First-principles data

PET-OMAD-S (machine-learned potential) gives wurtzite AlAs (space group P6$_{3}$mc) a Hill shear modulus of 35.31 GPa, a modulus of elasticity (Hill average) of 90.73 GPa, an energy relative to zinc blende of 2.45 meV/atom, a ν$_{H}$ of 0.285, an estimated Vickers hardness (empirical correlation) of 5.331 GPa and a polycrystalline longitudinal sound velocity of 5.636 km s⁻¹. In the lab, AlAs (F-43m) shows a shear modulus of 44 GPa, a Young's modulus of 116 GPa and a longitudinal speed of sound of 5.7 km/s (approximate, derived from GaAs/AlAs superlattice line frequencies with elastic model, along growth axis, Raman folded acoustic phonons). In the lab, AlAs (zincblende, F-43m) shows a Poisson's ratio of 0.3 and a Knoop hardness of 505 kgf/mm² (300 K). DD-r2SCANH gives N$_{2}$Sr$_{2}$Zn (space group C2/m) a calculated E$_{g}$ of 1.44 eV. HSE06 hybrid DFT predicts that CuO$_{2}$Sc (space group C2/m) has an optical absorption threshold at 10 per micron of 3.824 eV, a reflectivity at 589 nm of 12.96 %, a real refractive index (589 nm) of 2.125, an extinction coefficient at 589 nm of 0.000, a real refractive index (193 nm) of 1.843 and an extinction coefficient at 193 nm of 0.822. r2SCAN meta-GGA gives Cs2AgRhCl6 (space group P-3m1) (-1% biaxial strain in the (10-10) plane) a c lattice constant of 6.481 Å, a mass density of 3.942 g cm⁻³, a mean distance to the closest neighbouring atom of 2.651 Å, a smallest first-neighbour distance of cesium of 3.580 Å, a largest Cs–ligand distance in the first coordination shell of 3.639 Å and a perpendicular strain ε$_{⊥}$ along the (10$\bar{1}$0) normal of 0.387 %. r2SCAN+rVV10 gives HfPt$_{2}$Se$_{6}$ (space group P$\bar{3}$m1) (at 8 GPa) a DOS near E$_{F}$ (about ±0.2 eV) of 0.125 states/eV per atom. PET-MAD-S 1.6+D3(BJ) (machine-learned potential) predicts that MgCa2F6 (space group P-31m) (remark: without LO-TO splitting) has a highest phonon wavenumber at q = 0 (without LO–TO splitting) of 450 cm^-1. PET-OMat-S (machine-learned potential) gives Cd$_{3}$Mg$_{2}$Te$_{5}$ (space group I$\bar{4}$m2) (+0.8% uniaxial strain along [100]) a mean atomic volume of 35.7 Å³/atom. DFT (PBEsol) gives CNNbTa (space group R3m) a basal-plane resistivity scaling figure of merit (ρ$_{0λ}$) of 6.779 10⁻¹⁶ Ω m² and an out-of-plane (c-axis) ρλ product of 18.06 10⁻¹⁶ Ω m².